Calculated properties

r²SCAN gives Zn5SeTe4 (I-4m2) an elastic Debye temperature θD of 237.9 K.

GGA-PBEsol predicts that Ag2ZnSnOTe3 (Cm, No. 8) has a cell volume per atom of 26.0 A^3/atom.

r2SCAN+SOC predicts that VSe (P6_3/mmc, No. 194) (remark: not the ground state) has a largest local spin magnetic moment μ_spin of 2.660 μ_B and a maximum absolute m_orb over all atomic sites of 0.019 μ_B.

HSE predicts that Fe5Pt4Mn (P4/mmm) has a cell volume per atom of 14.3 A^3/atom.